Calculated properties

CoCuS<sub>4</sub> (P2<sub>1</sub>/c, #14) was studied in PBE, where its total magnetic moment per atom equals 0.06 μ_B/atom.